Calculated properties

Task: estimate the transition-state theory on r2SCAN-D4//PBE0-D3(BJ) result for the gas-phase reaction Y(OMe)3 → YH(OMe)2 + HCHO (remark: not checked against measurements; the saddle lies below the separated products).
Answer: log10 k∞ (s⁻¹) at 200 °C -12.0, log10 k∞ (s⁻¹) at 300 °C -6.6 and log10 k∞ (s⁻¹) at 400 °C -2.9

Task: estimate the transition-state theory on PBE0-D3(BJ) result for the gas-phase reaction ZrCl3(OiPr) → ZrHCl3 + Me2CO (remark: not checked against measurements; the saddle lies below the separated products; a structure keeps a stray imaginary mode).
Answer: log10 k∞ (s⁻¹) at 400 °C -1.7

Q: What does transition-state theory on CCSD(T)//PBE0-D3(BJ) give for the gas-phase reaction ZrCl3(OtBu) → ZrCl3(OH) + Me2C=CH2 (remark: not checked against measurements)?
A: The log10 k∞ (s⁻¹) at 400 °C is -1.8.

Task: estimate the transition-state theory on PBE0-D3(BJ) result for the gas-phase reaction GaMe2(NiPr2) → GaHMe2 + iPrN=CMe2 (remark: not checked against measurements).
Answer: log10 k∞ (s⁻¹) at 200 °C -1.6, log10 k∞ (s⁻¹) at 300 °C 1.0 and log10 k∞ (s⁻¹) at 400 °C 2.9

Q: What does transition-state theory on ωB97M-V//PBE0-D3(BJ) give for the gas-phase reaction GaH2Me → GaH + CH4 (remark: not checked against measurements)?
A: The log10 k∞ (s⁻¹) at 200 °C is -16.7, the log10 k∞ (s⁻¹) at 300 °C is -11.4 and the log10 k∞ (s⁻¹) at 400 °C is -7.6.